{"formula": "BN", "sg": "F-43m", "case": "O on N's site next to a vacancy of B, charge -1, spin 1/2, about Cs symmetry, nucleus: B with 4 N at 1.47 to 1.59 Å, 3.06 Å from the atom with the most spin, mean of 2 alike", "xc": "PBEsol on HSE06 geometries", "isotropic hyperfine parameter a for ¹¹B [MHz]": -3.89, "¹¹B anisotropic hyperfine constant b (A∥ = a + 2b) [MHz]": 0.82, "¹¹B nuclear quadrupole coupling eQV_zz/h [MHz]": -1.17, "Voronoi atomic spin population ρ [electrons]": 0.000}